the RhAl(110)/wz-AlN(0001)/RhAl(110) stack in short circuit (8 cation planes thick, CsCl-type RhAl strained to fit the film, abrupt single-domain model, polarized from bottom to top, with one N moved from the film's outermost layer into the electrode at the bottom interface, one per 83 Å², neutral cell, planes counted from the interface that the polarization points away from) was studied in r²SCAN+rVV10 (remark: not checked against measurements; the electrode is strained by up to 6.4%; an electrode reconstructed), where its cation ⟨q_Bader⟩ in cation layer 7 equals 2.40 e and its cation ⟨q_Bader⟩ in cation layer 8 equals 2.22 e.